First-principles data

Calculations on the CsCl-type AuMg (110) surface (13.8 Å thick film) with DFT-LDA yield an average DOS within approximately ±0.2 eV of the Fermi level of 0.313 states/eV per atom.
Calculations on 3R-CuYO2 with DFT (PBEsol) yield a V/N of 15.1 Å3/atom.